{"formula": "La3ScO (lanthanum scandium oxide)", "sg": "Pm-3m", "case": "neutral hydrogen interstitial defect (H_i), 35-site supercell", "xc": "HSEsol", "density of states within about 0.4 eV of the Fermi energy [states/eV per atom]": 0.734}
{"formula": "ScNi2Al3 intermetallic", "sg": "P63/mmc", "case": "neutral aluminum vacancy defect (VAl) (4-fold site), 48-atom supercell, elemental reference states", "xc": "vdW-DF-cx", "remark": "doubtful: it includes the strain energy of another functional's geometry", "E_form [eV]": 1.80}
{"formula": "Nb15In", "sg": "Pm-3m", "case": "neutral N interstitial, 32-atom cell", "xc": "HSE06", "density of states within about 0.4 eV of the Fermi energy [states/eV per atom]": 0.833}
{"formula": "Nb5Pt4Cu intermetallic", "sg": "P4/mmm", "case": "(1 1 0) surface plane, film thickness 3.9 Å", "xc": "SG4", "remark": "doubtful", "density of states within about 0.2 eV of the Fermi energy [states/eV per atom]": 1.213}
{"formula": "CaF2 (calcium fluoride)", "sg": "Fm-3m", "case": "potassium incorporated on the calcium sublattice (KCa), 25% K-doped", "xc": "MN15-L", "cell spin magnetic moment [μ_B]": 1, "largest local magnetic moment (spin contribution) [μ_B]": 0.124}
{"formula": "LaIrPdAs2 (lanthanum iridium palladium arsenide)", "sg": "P4/nmm", "case": "strontium incorporated on the lanthanum sublattice (SrLa), 1/8 substitution", "xc": "r2SCAN", "density of states within about 0.4 eV of the Fermi energy [states/eV per atom]": 0.431}
{"formula": "Cs2PdH4 (cesium palladium hydride)", "sg": "I4/mmm", "xc": "HISS", "V/N [Å3/atom]": 24.8}
{"formula": "Sn5Ge8Si", "sg": "Imm2", "case": "aluminum incorporated on the germanium sublattice (AlGe) (site 6 of 8), 1/16 substitution", "xc": "SG4", "density of states within about 0.4 eV of the Fermi energy [states/eV per atom]": 0.141}